{"compound": "perovskite CaCsH3", "method": "r²SCANh", "formation energy [eV per atom]": -0.5}